Calculated properties

r2SCAN+rVV10 gives PbHfI6 [C2/m] a computed direct band gap with SOC of 1.85 eV.

r2SCAN with HSE06 band edges predicts that a substitutional Si impurity at the Al site in CuAlCl4 [P-42c] has a trap level Et − Ev (+/-) of 2.15 eV and a trap depth Ec − Et (+/-) of 2.34 eV.

r2SCAN with HSE06 band edges predicts that a Zn-on-Sn antisite defect in stannite-type Ag2ZnSnS4 has a N_unpaired (q = 0) of 0.00, a N_unpaired (q = -1) of 1 and a N_unpaired (q = -2) of 0.00.

r2SCAN predicts that CsY(SeO4)2 [P-3m1] has a Se–O nearest-neighbor distance of 1.61 Å, an Y–O nearest-neighbor distance of 2.23 Å and a Cs–O nearest-neighbor distance of 3.38 Å.